Simulation summary

Compound  System  Functional  Remark  Result
W in place of one Ru atom in the top plane of the Al/Ru-terminated RuAl(110) surface  -  rev-vdW-DF2  this method missed its lab check on pure metals  substitution energy (W taken from solid W, Ru returned to solid Ru) 0.91 eV; segregation energy (from the like site 4.2 Å deep, negative if this site is favored) -0.39 eV
a-SiO2 slab with 4.1 surface OH per nm²  reaction O-H* + Ru(dmbd)(CO)3 → O-Ru(CO)3(dmbd·H)* (Ru(dmbd)(CO)3 = tricarbonyl(2,3-dimethylbutadiene)ruthenium) at a full inhibitor layer of trimethoxy(propyl)silane (bound by Si(nPr)(OMe)3 + H* → SiC5H13O2* + CH4O; 2.8 per nm²), less one molecule per cell,, 1.45 nm² cell, gas at 10 Pa  transition-state theory on rev-vdW-DF2//r²SCAN+rVV10  not checked against measurements; an unconfirmed saddle; one patch of a glass that a learned potential made; the slab has a lower form; with estimated vibrations  log10 of the rate constant of the reaction from the adsorbed state in s⁻¹ (250 °C) -9.6
dissociation of adsorbed CH3CHCHCCH into adsorbed CH3CCHCCH and H on Mo(321)  -  r²SCAN+rVV10//rev-vdW-DF2  not checked against measurements  reaction energy (each species adsorbed separately) -0.67 eV
In-O bond scission by aqueous OH⁻ in In(OH)2(H2O)-OSi(OH)3 (a model cluster for In silicate)  3 further explicit waters, etchant at 1 mol/L, hydrolysis  ωB97M-V/SMD//B3LYP-D4  this method missed its lab check; the metal has fewer neighbors than in many solids, so may react far more easily than its film; the metal may hold too few waters; ωB97M-V's barriers on metals are below measured ones; forms with a further bridge, which can be much lower, were left out  Gibbs energy barrier at 25 °C (largest rise from the reactants or any minimum reached first) 24.5 kJ/mol; log10 of the Eyring rate per bond in s⁻¹ (25 °C, 1 mol/L of etchant) 8.5